Computed values

formula; symmetry; system; method; result
tetragonal Ti3VO8; P-4m2; -1.5% [001] uniaxial strain; DFT-PBE; "maximum local spin moment 0.945 μB; energy relative to the unstrained structure 0.966 meV per atom; axial stress under uniaxial loading (tensile positive) -1.607 GPa"
orthorhombic KCdMnF6; Imma; -; DFT-r2SCAN; maximum local spin moment 3.750 μB